{"compound": "Na3PN2O6", "space_group": "Imm2", "system": "(010) surface, 15.7 Å film", "method": "DFT (r2SCAN)", "conduction band minimum below the vacuum level [eV]": 2.84}
{"compound": "(10-10) NiFe surface", "space_group": "R-3m", "system": "3.6 Å slab", "method": "DFT-PBE", "near-Fermi-level density of states (DOS, window half-width ≈ 0.2 eV) [states/eV per atom]": 1.163, "spin polarization P close to the Fermi level [%]": -70.93, "largest single-site spin moment (m_max) [μ_B]": 3.000}
{"compound": "Al8P4Sb3As", "space_group": "R3m", "system": "neutral Sb vacancy, 32-atom cell", "method": "DFT-PBEsol", "remark": "doubtful", "total spin moment per cell [μ_B]": 0.334, "largest single-site spin moment (m_max) [μ_B]": 0.025}
{"compound": "(11-20) KAsF6 surface", "space_group": "R-3", "system": "7.4 Å slab", "method": "HSE06@PBE", "VBM depth below vacuum [eV]": 11.44}